Simulation summary

monoclinic Ag3POTe3 (space group #8) by PBEsol → ΔHf -0.20 eV per atom